Computed values

InGaZnO<sub>4</sub> (amorphous), O atom (neighbours Ga at 1.85 Å (which has 4 O), In at 2.12 Å (5 O), In at 2.15 Å (5 O); 3.6 Å from the defect) at an O vacancy (charge 0; the missing O was bonded to 3 In and 1 Ga; nearest metals Ga at 1.4 Å, In at 1.9 Å, In at 2.2 Å, In at 2.6 Å and Ga at 3.4 Å), smeared by 1 eV, energy axis anchored to the peak position measured for ZnO; r²SCAN with a full core hole (remark: such values missed their lab check; a learned potential made the glass); oxygen K-edge photoabsorption onset (defined by σ reaching 0.25 Mb) 531.90 eV; centroid energy of the O K-edge absorption spectrum between 528 and 548 eV 538.52 eV; E<sub>peak</sub> (O K-edge XAS, peak 1 of 2) 533.3 eV; O K-edge XAS peak position (peak 2 of 2) 539.1 eV
bare TiN(100), tetrakis(dimethylamido)molybdenum adsorbed on a full inhibitor layer of acetylacetone (enol) (bound by Hacac → C5H7O2* + ½ H2; 3.4 per nm²), less one molecule per cell,, 1.78 nm² cell, gas at 10 Pa; transition-state theory on rev-vdW-DF2//r²SCAN+rVV10 (remark: not checked against measurements; with estimated vibrations); log₁₀ of the equilibrium fractional surface coverage of the undissociated molecule at 250 °C, reactions excluded -11.2
O vacancy holding one H in amorphous In-Ga oxide (In:Ga = 1:5), mean of the values at the individual sites; hybrid DFT (HSE06) (remark: a learned potential made the glass; not checked against measurements; leaves out levels buried in the valence band, so may be too shallow; some of its traps are shallow in r2SCAN, and may ionise in a larger cell); ε<sub>def</sub> − E<sub>CBM</sub> (occupied Kohn-Sham level), q = -1 -1.42 eV
beta-silicon nitride (space group P6<sub>3</sub>/m), P-for-Si substitution (P<sub>Si</sub>), lowest-energy configuration for each charge state; hybrid DFT (HSE06) (remark: not checked against measurements); relaxation volume in charge state +1 with the Fermi level at the valence band maximum -3.1 Å3; relaxation volume for q = +1, E<sub>F</sub> at the CBM -0.9 Å3; dE_f/dε_∥ ((001) biaxial strain, tension positive, charge state +1, E<sub>F</sub> = E<sub>VBM</sub>) 60 meV/%; lowest slope of formation energy vs. tensile strain among defect orientations, uniaxial stress along [100], charge +1, Fermi level at the valence band maximum 7 meV/%; max ∂E<sub>form</sub>/∂ε for [100] uniaxial stress, tension positive, maximum taken over orientations, charge state q = +1, ε<sub>F</sub> = VBM 24 meV/%
Si substituting for Al at the Σ9 (221)[1-10] symmetric tilt grain boundary in CsCl-type RuAl, 1.25 solute atoms per nm²; PBEsol + Landauer transport (remark: the same calculation in r2SCAN missed its lab check on pure metals' clean boundaries; may not be converged); ΔRA relative to the clean boundary -0.021 fΩ m²; resistance-area product 0.798 fΩ m²; mean electron reflectance 52.4 %; area-normalised Landauer conductance, G/A 0.6564 ×10¹⁵ S/m²
reaction CH2OH* → CH2* + OH* on Si/Ti-terminated C54-TiSi2(131) (axes a < b < c); rev-vdW-DF2; length of the breaking C-O bond in the transition state 1.86 Å; abs(ν<sub>imag</sub>) at the TS, rigid slab 408 1/cm; q<sub>ads</sub>(TS), net Bader charge -0.91 e; change in forward activation energy on including zero-point energy -0.08 eV
gas-phase dissociation Fe(CO)4(SMe2) → Fe(CO)3(SMe2) + CO; r²SCAN-D4//ωB97X-D3(BJ) (remark: not checked against measurements; the double hybrid and the other functionals disagree; a ground state's spin is unsure); bond dissociation energy at 0 K 1.70 eV
Ca2Pd2Ag (space group Immm), r2SCAN structure, axes a < b < c; r²SCAN + Boltzmann transport with a constant mean free path (remark: this method missed its lab check); apparent carrier concentration from the magnitude of the mean Hall coefficient at 295 K 1.96 ×10²² cm⁻³; Hall mobility per nm of mean free path at 295 K 1.84 cm2/V·s
amorphous InGaZnO_x (In/Ga/Zn molar ratio 5/1/6), O atom (bonded to 4 Zn; 2.75 Å from the defect) at interstitial H (charge -1; as H on metal; nearest metals Zn at 1.7 Å, Zn at 1.8 Å, Zn at 2.7 Å, Zn at 3.1 Å and Zn at 3.2 Å); LAK on r²SCAN geometries (remark: such values missed their lab check; a learned potential made the glass; usually not the lowest form at this charge); ¹⁷O quadrupole coupling C_Q (eQV_zz/h) 1.20 MHz
gaseous WCl5(PMe3)⁻, triplet, anion of: pentachloro(trimethylphosphine)tungsten; PBE0-D3(BJ)//ωB97X-D3(BJ) (remark: the singlet is spin-contaminated, so the true gap is probably about twice this); triplet-to-singlet electronic energy change 0.31 eV
fifth intermediate in the aqueous cleavage of the Si-N bond of Si(NH2)F2-NH2 (a cluster model of silicon nitride) by acid hydrolysis with H3O⁺, 3 further explicit waters, etchant at 1 mol/L, associative path; at this point: adduct; B3LYP-D4/C-PCM; r(Si–N_leaving) 1.930 Å
Mo(110)-(2×1) with 0.5 ML of O in threefold hollow sites, O atom (bonded to H and C; donating an H bond to O) of intact adsorbed acetylacetone (enol), adsorbed at an areal density of 0.89/nm²; r²SCAN on r²SCAN+rVV10 geometries (remark: at best metastable, as a reacted form is lower); ground-state QTAIM charge of O -1.24 e; net Bader charge of the core-ionized oxygen atom, core-hole charge included -0.77 e; Bader electron gain ΔN of the adsorbate in response to core ionization (overestimates the transferred charge) 0.72
Al2O3 on As-terminated GaAs(001), mean line of the regular Ga atoms inside the GaAs in a stack; HSE06 ΔSCF (remark: one small model of the interface); solid-minus-gas difference in gallium 2p binding energy, taken from the top of the GaAs valence band for the solid and from the vacuum level for GaCl<sub>3</sub> gas -9.68 eV
orthorhombic disilicon dinitride oxide (space group Cmc2<sub>1</sub>), vacancy on the Si sublattice (V<sub>Si</sub>), total magnetic moment 0 μB for q = -2 and 1 μB for q = -3, metastable configuration at q = -3; HISS (remark: a lower electronic state was found; one vibration describes it poorly; such values missed their lab check); dimensionless Huang–Rhys coupling constant S for the defect relaxing in charge state -2 from its charge -3 geometry 37; effective harmonic phonon energy of the q = -2 potential energy curve in the -2/-3 configuration coordinate diagram 81 meV; dimensionless Huang–Rhys coupling constant S for the defect relaxing in charge state -3 from its charge -2 geometry 110; effective harmonic phonon energy of the q = -3 potential energy curve in the -2/-3 configuration coordinate diagram 32 meV
one S atom on free-standing pristine monolayer h-BN, where it lands; r²SCAN+rVV10; theoretical E<sub>LUMO</sub> − E<sub>HOMO</sub> at Γ (72 sheet atoms per periodic cell) 3.47 eV
Si<sub>2</sub>N<sub>2</sub>O film on the Si(001) substrate, Si atom (bonded to 1 O at 1.64 Å and 3 N at 1.73 to 1.79 Å; 1.3 Å into the amorphous Si2N2O from the interface) in a stack; HSE06 ΔSCF (remark: atoms' shifts narrowly missed their lab check; one small model of the interface; the frozen core made Si's shifts 12% too large in test molecules; includes this model's interface dipole); Si 2p CLS vs. mean BE inside the Si 2.83 eV
gaseous GeCl3(StBu), name: (tert-butanethiolato)trichlorogermane; B2GP-PLYP-D3(BJ)//ωB97X-D3(BJ) (remark: not checked against measurements); vertical ionization energy 9.47 eV; IE_ad 9.07 eV; electron affinity at the fixed neutral geometry 0.28 eV; adiabatic electron affinity 1.49 eV; anion vertical electron detachment energy (VEDE) 3.10 eV
vapor-phase conversion of MoI<sub>4</sub> and SiH<sub>2</sub>Cl<sub>2</sub> into MoClI<sub>3</sub> and SiH<sub>2</sub>ClI by exchange of ligands; CCSD(T)//ωB97X-D3(BJ) (remark: not checked against measurements); ΔH of reaction at 298 K 32.8 kJ mol⁻¹
the reaction SiHI3* → SiHI2* + I* on Si-terminated IrSi(011) (axes b < a < c); harmonic transition-state theory on RPBE//rev-vdW-DF2 (remark: it probably has a faster way to split; a reactant or product has no intact minimum); log10 of the reverse rate coefficient in s⁻¹ per surface site at 300 °C, for unit coverages of the reacting species -7.9
amorphous In-Ga-Zn oxide (In:Ga:Zn = 1:3:6), O atom (bonded to 1 In and 3 Zn; 3.85 Å from the defect) at an O vacancy (charge +2; the missing O was bonded to 1 In and 3 Zn; nearest metals Zn at 2.2 Å, In at 2.4 Å, Zn at 2.8 Å, Ga at 3.0 Å and Zn at 3.0 Å); HSE06 on r²SCAN geometries (remark: such values missed their lab check; a learned potential made the glass); ¹⁷O quadrupole coupling C_Q (eQV_zz/h) -1.85 MHz
free pair of neutral copper and selenium atoms, collision treated classically, repulsive wall only, lowest state found, as a function of relative translational energy; scalar-relativistic LDA (remark: not checked against measurements); momentum-transfer cross section at 100 eV 3.57 Å²; momentum-transfer cross section at 300 eV 2.31 Å²; momentum-transfer cross section at 1000 eV 1.29 Å²; momentum-transfer cross section at 3000 eV 0.660 Å²
the reaction SiH2OH* → SiH2* + OH* on Ru(10-11); rev-vdW-DF2 (remark: not checked against measurements); surface reaction energy ΔE, each adsorbate in its own cell 0.39 eV
alpha-aluminum oxide, Ag diffusing interstitially, path: the lowest for long-range travel, charge +2; hybrid DFT (HSE06) (remark: a rival form or path lies close; the supercell may bias an open shell's anisotropy; not checked against measurements); lowest principal value of the migration dipole tensor, P<sub>saddle</sub> − ⟨P<sub>ground</sub>⟩ with the ground state averaged over its orientations (positive when it dilates the lattice) -1.1 eV; middle eigenvalue of ΔP = P<sub>saddle</sub> − ⟨P<sub>ground</sub> state⟩, with ⟨ ⟩ the average over orientations (positive for lattice expansion) 4.0 eV; largest eigenvalue of ΔP<sub>ij</sub> = P<sub>ij</sub>(saddle) − ⟨P<sub>ij</sub>(ground state)⟩ averaged over orientations (positive for lattice expansion) 19.6 eV
clean (111) surface of copper, reaction Mo(cht)(CO)3 → C10H7MoO3* + H* (by C-H scission; Mo(cht)(CO)3 = tricarbonyl(cycloheptatriene)molybdenum), surface cell area 0.88 nm², p = 10 Pa; transition-state theory on r²SCAN+rVV10 (remark: this method missed its lab check on sticking probabilities; crowded by its periodic images; the adsorbed molecule has a nearly broken bond); Arrhenius activation energy of the reaction from the adsorbed state at 250 °C 0.53 eV; log10 of the attempt frequency for reaction from the adsorbed state in s⁻¹ at 250 °C 13.4; log k (base 10, k in s⁻¹) for the surface reaction from the adsorbed state at 250 °C 8.2
monoclinic HZO (space group P2<sub>1</sub>), Ce-for-Zr substitution (Ce<sub>Zr</sub>), atomically ordered alloy; DFT (r2SCAN) (remark: this charge state isn't settled); shortest Ce–O separation, defect charge +1 2.12 Å; displacement of Ce from the lattice site in charge state +1 0.10 Å
orthorhombic lutetium monosilicide (space group Cmcm), exchange of a host Si atom with a neighboring Si vacancy, jump distance 4.13 Å, fractional displacement (-1, 0, 0); DFT (PBEsol) (remark: not checked against measurements); migration barrier 4.29 eV
amorphous phase of HfO<sub>2</sub>, reaction Hf-O + HBr → Hf-Br + H-O of one molecule with one Hf-O bond, attack at the Hf of one HfO6 unit, on a typical 2.12 Å bond whose leaving O is shared by 4 Hf at 89°, 102° and 137° to it; PBE0-D3(BJ) on r²SCAN+rVV10 geometries (remark: a learned potential made the glass; the molecule falls apart with no barrier); theoretical Γ-point electronic gap of the cell in the reaction's final state 5.55 eV
wurtzite gallium(III) nitride (space group P6<sub>3</sub>mc), Se-for-N substitution (Se<sub>N</sub>), charge state +1; DFT (PBEsol); separation between the selenium atom and each of its 3 nearest gallium atoms 2.30 Å; Se–Ga bond-stretching force constant (3 nearest Ga neighbours) 9.8 eV/Å²; Se–Ga distance (4th nearest Ga atom) 2.33 Å; Se–Ga stretching force constant for the 4th nearest Ga atom 8.3 eV/Å²
H_O (one H on an O site) in amorphous In-Ga-Zn oxide with In:Ga:Zn = 2:1:2, defect charge +1, H bridging Zn and In at 1.60 and 2.18 Å respectively, H to nearest O 2.60 Å; DFT (r2SCAN) (remark: a learned potential made the glass; this method's wavenumbers just missed their lab check); highest H vibrational frequency in the harmonic approximation 1618 1/cm; Bader charge of H -0.46 e
ZrO<sub>2</sub> (polar orthorhombic Pca2₁) doped with Cr on 18.8% of the cation sublattice and charge-balanced by vacancies on 4.69% of O sites, relaxed lattice parameters and positions (zero stress), one Zr<sub>26</sub>Cr<sub>6</sub>O<sub>61</sub> SQS, no configurational averaging; DFT (PBEsol) (remark: not checked against measurements); Hill average of the bulk modulus, K<sub>H</sub> 153 GPa; Hill-averaged shear modulus 72 GPa
XeF<sub>2</sub> on hydroxyl-covered rutile SnO<sub>2</sub> (110) with μ1-OH and bridging OH densities of 4.7 and 4.7 nm⁻², respectively, adsorbed as the whole molecule, 0.78 per square nanometre; HSE06-D3//r²SCAN+rVV10 (remark: not checked against measurements; depends on the slab's thickness); ΔE<sub>ads</sub> (negative means binding) -0.44 eV
(0001) surface of graphite, one impact of a neutral 36 eV Ar atom, incident perpendicular to a 0 K slab, targeted 0.1 Å from the middle of the widest opening between the top atoms, undeflected path passing 1.32 Å from one top C atom and 1.36 Å from another, depths positive below and negative above the uppermost host atom; r²SCAN molecular dynamics (remark: one trajectory, not a mean); change in potential energy ΔU at t = 59.1 fs 13.95 eV; change in potential energy ΔU at t = 76.5 fs 14.85 eV; change in potential energy ΔU at t = 92.1 fs 19.05 eV; change in potential energy ΔU at t = 107.7 fs 15.81 eV; change in potential energy ΔU at t = 148.7 fs 12.18 eV; change in potential energy ΔU at t = 189.8 fs 13.76 eV